amorphous Ga-Zn oxide (Ga:Zn = 1:1), Ga atom (bonded to 4 O; 2.73 Å from the defect) at an O vacancy (charge +2; the missing O was bonded to 2 Ga and 1 Zn; nearest metals Ga at 1.7 Å, Ga at 2.0 Å, Zn at 2.3 Å, Ga at 2.6 Å and Ga at 2.7 Å) by r2SCAN (remark: not checked against measurements; a learned potential made the glass; without the cell's charged background, about 0.2 eV higher per unit of positive charge; with the core hole its sign may differ) -> ΔE$_{B}$(Ga 1s, initial state) with respect to the pristine-film Ga average 0.32 eV, initial-state Ga 1s core-level binding energy shift relative to the same atom in the defect-free structure 0.18 eV
amorphous In-Ga-Zn oxide (In:Ga:Zn = 1:4:1), Ga atom (bonded to 4 O; 2.85 Å from the defect) at interstitial H (charge +1; as a hydroxyl; nearest metals Ga at 2.4 Å, In at 2.8 Å, Ga at 2.8 Å, Ga at 3.0 Å and In at 3.1 Å) by r2SCAN (remark: not checked against measurements; a learned potential made the glass; without the cell's charged background, about 0.2 eV higher per unit of positive charge; with the core hole its sign may differ) -> ΔE$_{B}$(Ga 1s, initial state) with respect to the pristine-film Ga average 0.22 eV, initial-state Ga 1s core-level binding energy shift relative to the same atom in the defect-free structure 0.16 eV